Calculated properties

compound; space group; case; theory; remark; result
ferroelectric orthorhombic (Pca2_1) Hf0.5Zr0.5O2(111) sandwiched between short-circuited Ir(111) electrodes; -; 6 cation planes thick, ordered alloy, fcc Ir strained to fit the film, abrupt single-domain model, polarization counted from cubic fluorite, with 1 O removed for each outermost cation at its top interface, polarized toward the top interface; RPBE on r²SCAN+rVV10 geometries; the same calculation in HSE06 missed its lab check; "Schottky barrier for electrons ΦBn (P away from the contact) 1.77 eV; electron SBH at the interface on the head side of the polarization vector 1.21 eV; hole injection barrier at the electrode from which the polarization points away 2.33 eV; p-type Schottky barrier with polarisation pointing towards the interface 2.89 eV"
wurtzite AlN; -; B-on-Al substitution complexed with an O-on-N substitution (B_{Al}–O_{N}), charge 0, spin 1/2, about Cs symmetry, nucleus: Al with 4 N at 1.88 to 1.93 Å and 1 B at 2.46 Å, 2.46 Å from the atom with the most spin, mean of 2 alike; PBEsol on HSE06 geometries; -; "e²qQ/h of ²⁷Al -2.22 MHz; spin-up minus spin-down electron count in the atom's Voronoi cell 0.065 electrons"
amorphous In-Zn oxide (In:Zn = 1:5); -; "O atom (neighbours Zn at 1.90 Å (which has 3 O), Zn at 1.94 Å (4 O), Zn at 1.98 Å (4 O), Zn at 2.03 Å (4 O); 3.02 Å from the defect) at an O vacancy (charge 0; the missing O was bonded to 1 In and 3 Zn; nearest metals In at 2.1 Å, Zn at 2.2 Å, Zn at 2.5 Å, Zn at 2.7 Å and Zn at 3.1 Å), 1 eV broadening, energy scale calibrated to ZnO's measured peak"; r²SCAN with half a core hole; "not checked against measurements; a learned potential made the glass; it may ionize in a larger cell"; O K-edge XANES peak cross-section (only peak) 1.36 Mb
gallium zinc oxide (amorphous, 5 Ga per 1 Zn); -; "Ga atom (bonded to 4 O; 3.88 Å from the defect) at an O vacancy holding one H (charge +1; as H on metal; the missing O was bonded to 3 Ga and 1 Zn; nearest metals Ga at 1.7 Å, Ga at 2.1 Å, Ga at 2.3 Å, Zn at 2.8 Å and Ga at 3.5 Å)"; LAK on r²SCAN geometries; "such values missed their lab check; a learned potential made the glass"; ⁷¹Ga quadrupole coupling constant (C_Q) 21.2 MHz
Rh(111) slab, initially bare, with S surface coverage of 8.0 atoms per square nanometre; -; removal of one surface atom as Rh(g), surface unit cell of 0.75 nm²; rev-vdW-DF2//r²SCAN+rVV10; "not checked against measurements; an upper bound; r2SCAN+rVV10's magnetism here may be an artefact"; ΔE_rem (minimum over sites found, any ligands supplied by the surface) 7.05 eV
diamond-cubic Ge; Fd-3m; Sb on Ge's site next to a vacancy of Ge, at the measured lattice, charge -1, spin 1, about C3v symmetry, nucleus: Ge with 3 Ge at 2.48 to 2.50 Å, with the most spin, mean of 3 alike; PBEsol on HSE06 geometries; "the ground state is unsure; probably depends on the cell's size; the isotropic part lacks core polarization"; "⁷³Ge Fermi contact hyperfine interaction -58.0 MHz; uniaxial part (A∥ − A_iso)/2 of the Ge-73 hyperfine tensor -3.02 MHz"
clean InAs(111)B-2×2; -; reaction PH3(g) → PH2* + H* (dissociative adsorption) at two atoms of one trimer (bare As and bare As), 1.92 nm² cell; r²SCAN+rVV10; this method missed its lab check on barriers; "transition-state energy relative to the adsorbed state 2.23 eV; ETS relative to separated reactants 1.90 eV; energetic span δE, max(Ej − Ei) with state j after state i 2.23 eV"
Mn substituting for Si at the (011) twin boundary in MnP-type NiSi; -; 1.51 solute atoms per nm²; LDA; the solute's site lies off the boundary plane; μ(Mn solute) 3.57 Bohr magnetons
α-cristobalite SiO2(101) at a hydroxyl coverage of 4.9 nm⁻² (one OH per silanol Si); -; "reaction O-InMe2* + MeNH2 → O-InMe(NHMe)* + CH4 (co-reactant's ligand exchange; following O-H* + InMe3 → O-InMe2* + CH4; the grafted In is bonded to one O and one OH of the surface), 1.63 nm² surface cell"; transition-state theory on r²SCAN+rVV10; this method missed its lab check on barriers; "common logarithm of the rate coefficient in s⁻¹ for reaction from the adsorbed state at T = 100 °C -1.2; common logarithm of the rate coefficient in s⁻¹ for reaction from the adsorbed state at T = 200 °C 1.7; common logarithm of the rate coefficient in s⁻¹ for reaction from the adsorbed state at T = 300 °C 3.6; common logarithm of the rate coefficient in s⁻¹ for reaction from the adsorbed state at T = 400 °C 4.9"
4H-SiC; -; Cd-on-Si substitution (Cd_{Si}), 4H polytype, charge 0, spin 1, on the hexagonal site of Si, about Cs symmetry, nucleus: C with 3 Si at 1.84 to 1.86 Å and 1 Cd at 2.20 Å, with the most spin, mean of 3 alike; DD-PBE0 on HSE06 geometries; -; "carbon-13 contact hyperfine coupling 14.8 MHz; dipolar ¹³C hyperfine coupling constant T (A∥ = a_iso + 2T) 17.9 MHz; spin-up minus spin-down electron count in the atom's Voronoi cell 0.387 electrons"
clean m-ZrO2(-111); -; "surface Zr atom (bonded to 6 O, and to O of the adsorbate; 1.1 Å below the adsorbate-free surface's top heavy atom) beside intact adsorbed SiMe3(OMe), θ = 0.75 nm⁻²"; HSE06 ΔSCF on r²SCAN+rVV10 geometries; "its lab check passed, but had no case like this; its calibration, in a metal, may not carry over; at best metastable, as a reacted form is lower; less sure for a transition metal in a compound"; Zr 3d5/2 binding energy (referenced to the vacuum level of the adsorbate-free surface, calibrated to one measured line) 187.07 eV
Si vacancy near the interface in a HfO2/SiO2/Si(110) stack; -; SiO2/Si(110) interface 1 at the upper face of the Si, 2.8 Å deep in Si, site with Si coordination number 4; r2SCAN; "one site in one model; the same calculation in HSE06 missed its lab check"; effective correlation energy U for defect charge q = -1 -0.16 eV
O dangling bond (backed by one Si) with Cl in place of the O near the interface of SiO2 on Si(001) (model 2); -; 3.8 angstroms inside the SiO2 (amorphous) from interface 2; HSE06; "one site in one model; shallow levels aren't counted"; thermodynamically stable charge state across the entire band gap of Si 0.00 e
ferroelectric orthorhombic HfO2; -; Mg-on-Hf substitution complexed with an O-site vacancy (Mg_{Hf}–V_{O}), charge +1, spin 1/2, on the O site with 3 Hf at a mean 2.10 Å, about C1 symmetry, nucleus: O with 3 Hf at 2.04 to 2.23 Å, 2.56 Å from the atom with the most spin; HSE06; "this charge is never the stable one; the electron may be partly the host's own"; "smallest-magnitude principal value of the ¹⁷O hyperfine tensor -0.69 MHz; ¹⁷O HFC principal value Aii (second largest in magnitude) -0.93 MHz; largest-magnitude principal value of the ¹⁷O hyperfine tensor -44.2 MHz; core-polarization contribution to the ¹⁷O isotropic hyperfine coupling constant 12.1 MHz"
c-BN; -; Be-on-B substitution complexed with a C-on-N substitution (Be_{B}–C_{N}), charge -1, spin 1/2, about C3v symmetry, nucleus: N with 3 B at 1.53 Å and 1 Be at 1.63 Å, 2.76 Å from the atom with the most spin, mean of 3 alike; PBEsol on HSE06 geometries; -; "¹⁴N Fermi contact hyperfine constant 2.82 MHz; dipolar hyperfine coupling T of ¹⁴N (A∥ = A_iso + 2T) 1.72 MHz; ¹⁴N quadrupole coupling constant e²qQ/h -1.90 MHz; spin-up minus spin-down electron count in the atom's Voronoi cell 0.026 electrons"
clean surface of Al2O3 in the amorphous phase; -; "surface Al atom (bonded to 5 O; 2.5 Å below the adsorbate-free surface's top heavy atom) beside reacted InMe3 (split into C2H6In (on O) and CH3 (on Al)), θ = 0.90 nm⁻²"; r²SCAN ΔSCF on r²SCAN+rVV10 geometries; "its lab check passed, but had no case like this; one small patch, and a learned potential made the glass; its calibration, in a metal, may not carry over; other products may be lower"; Al 2p3/2 binding energy (referenced to the vacuum level of the adsorbate-free surface, calibrated to one measured line) 80.54 eV